First-principles data

Crystal; Space group; Case; Method; Remark; Result
WZrSi4; C2/m; in the NbWSi4 lattice; GGA-PBE; -; "mean nearest-neighbour distance 2.604 Å; average distance from the Zr site to its 10 nearest neighbors 2.715 Å"
InScYN3; Cm; sheared by +4.5% between the [001] and [010] axes; r²SCAN; -; "mean nearest-neighbour distance 2.275 Å; shortest Sc nearest-neighbour distance 2.228 Å; longest Sc–neighbour distance in the first coordination sphere 2.434 Å"
Au2SO4; Fddd; in the Ag2SO4 lattice; PBE+D3(BJ); -; "mean nearest-neighbour distance 1.735 Å; average distance from the Au site to its 2 nearest neighbors 2.320 Å"
Ni5Pd3Si8; Pm; under biaxial strain of +3% in the (010) plane, other dimensions fixed; GGA-PBE; -; "mean nearest-neighbour distance 2.371 Å; shortest Si nearest-neighbour distance 2.319 Å; longest Si–neighbour distance in the first coordination sphere 2.777 Å"
Ba2HfZrO6; P4/mmm; -1.5% uniaxial strain along [110], other dimensions held; GGA-PBEsol; -; "mean nearest-neighbour distance 2.233 Å; shortest Ba nearest-neighbour distance 2.900 Å; longest Ba–neighbour distance in the first coordination sphere 2.944 Å"
inverse Heusler AlCoMn2; -; in the Mn2CoSi lattice; GGA-PBE; doubtful; "mean nearest-neighbour distance 2.432 Å; average distance from the Al site to its 8 nearest neighbors 2.432 Å"
Ga2InP3; I-4m2; sheared by +4.5% between the [100] and [001] axes; GGA-PBEsol; -; "mean nearest-neighbour distance 2.379 Å; shortest Ga nearest-neighbour distance 2.348 Å; longest Ga–neighbour distance in the first coordination sphere 2.397 Å"
VHfO4; I-4m2; under biaxial strain of -3% in the (001) plane, other dimensions fixed; GGA-PBE; -; "mean nearest-neighbour distance 1.927 Å; shortest O nearest-neighbour distance 1.909 Å; longest O–neighbour distance in the first coordination sphere 2.181 Å"
Ba5In4S7Te4; Imm2; +2% biaxial strain in the (001) plane, other dimensions held; GGA-PBEsol; -; "mean nearest-neighbour distance 2.716 Å; shortest In nearest-neighbour distance 2.440 Å; longest In–neighbour distance in the first coordination sphere 2.813 Å"
β-GaN; -; under biaxial strain of +1.5% in the (001) plane, other dimensions fixed; GGA-PBE; -; "mean nearest-neighbour distance 1.989 Å; shortest N nearest-neighbour distance 1.989 Å; longest N–neighbour distance in the first coordination sphere 1.989 Å"
GaB2Al3P6; P31m; in the GaB2Al3As6 lattice; GGA-PBEsol; -; "mean nearest-neighbour distance 2.221 Å; average distance from the P site to the atoms in its nearest-neighbour shell 2.220 Å"
Sn3SrO4; Cm; in the CdSn3O4 lattice; rev-vdW-DF2; -; "mean nearest-neighbour distance 2.173 Å; average distance from the Sr site to its 4 nearest neighbors 2.402 Å"
TaScSr2O6; P4/mmm; sheared by +1.8% between the [110] and [001] axes; GGA-PBE; -; "mean nearest-neighbour distance 2.143 Å; shortest Sr nearest-neighbour distance 2.715 Å; longest Sr–neighbour distance in the first coordination sphere 3.101 Å"
NbAlC2; P4/mmm; on the lattice of HfAlC2; GGA-PBEsol; -; "mean nearest-neighbour distance 2.219 Å; average distance from the Nb site to its 6 nearest neighbors 2.241 Å"
ZrHfSi2O8; Pmm2; in the HfZrTi2O8 lattice; GGA-PBEsol; -; "mean nearest-neighbour distance 1.938 Å; average distance from the Si site to its 4 nearest neighbors 1.900 Å"
Hg3Zr; Pm-3m; in the ZrIr3 lattice; GGA-PBE; -; "mean nearest-neighbour distance 2.811 Å; average distance from the Hg site to its 12 nearest neighbors 2.811 Å"
ZrSi3O8; C2; sheared by +1.5% between the [010] and [100] axes; GGA-PBEsol; -; "mean nearest-neighbour distance 1.650 Å; shortest O nearest-neighbour distance 1.618 Å; longest O–neighbour distance in the first coordination sphere 1.632 Å"
CsBa2Br5; I4/mcm; on the lattice of CsPb2Br5; GGA-PBE; -; "mean nearest-neighbour distance 3.253 Å; average distance from the Ba site to its 8 nearest neighbors 3.282 Å"
ScYN2; C2/m; on the lattice of ScInN2; GGA-PBEsol; -; "mean nearest-neighbour distance 2.222 Å; average distance from the Y site to its 6 nearest neighbors 2.321 Å"
Ni3Pt; Cmmm; sheared by +4.5% between the [010] and [100] axes; GGA-PBE; -; "mean nearest-neighbour distance 2.539 Å; shortest Pt nearest-neighbour distance 2.539 Å; longest Pt–neighbour distance in the first coordination sphere 2.641 Å"
LaTe3; Cmcm; +2% uniaxial strain along [010], other dimensions held; PBE+D3(BJ); -; "mean nearest-neighbour distance 3.165 Å; shortest Te nearest-neighbour distance 3.094 Å; longest Te–neighbour distance in the first coordination sphere 3.409 Å"
Al3LaC3; P6_3/mmc; under biaxial strain of +2.4% in the (0001) plane, other dimensions fixed; GGA-PBEsol; -; "mean nearest-neighbour distance 2.158 Å; shortest C nearest-neighbour distance 2.005 Å; longest C–neighbour distance in the first coordination sphere 2.163 Å"
SnTiSe4; -; 2D sheet; GGA-PBEsol; -; "mean nearest-neighbour distance 2.583 Å; thickness excluding van der Waals radii 3.150 Å; unit-cell parameter a 3.587 Å; b 6.521 Å; average distance from the Ti site to its 6 nearest neighbors 2.562 Å"
Cu3Au; Pm-3m; in the AuAg3 lattice; GGA-PBEsol; -; "mean nearest-neighbour distance 2.867 Å; average distance from the Cu site to its 12 nearest neighbors 2.867 Å"